Task: estimate the DFT-r2SCAN result for Zr substituting for Hf (15-fold site) in Hf5Si3 (P63/mcm) (10% Zr).
Answer: DOS within ~0.4 eV of E_F 0.448 states/eV per atom

Task: estimate the DFT-r2SCAN result for a substitutional Pb impurity at the Al site (Pb_Al) (next to 6 Al, 2 Cu, 1 Mo and 3 W) in tetragonal W3MoCu2Al10 (P4/mmm) (substituted fraction x = 1/20).
Answer: DOS within ~0.4 eV of E_F 0.188 states/eV per atom

Task: estimate the HISS result for a neutral Sc vacancy (4-fold site) in Sc4S3 (Cmmm) (28-atom cell).
Answer: DOS within ~0.4 eV of E_F 0.401 states/eV per atom

Q: What does DFT-HSE06 give for a neutral Al vacancy defect (v_Al) in orthorhombic GaAlNAs (P2221) (supercell of 32 atoms)?
A: The DOS within ~0.4 eV of E_F is 0.138 states/eV per atom.